First-principles data

| Compound | Case | Theory | Mercury–ring nitrogen bond length [Å] | Shortest mercury–water bond length [Å] | Maximum Hg–O distance to coordinated water [Å] |
|---|---|---|---|---|---|
| aqueous species Hg(C3H4N2)(H2O)5²⁺ | distorted octahedral, singlet, ligand bound by 1 ring N, protonated at ring N; ligand, in any protonation state: imidazole | B3LYP-D4/C-PCM with no outer waters | 2.128 | 2.258 | 2.601 |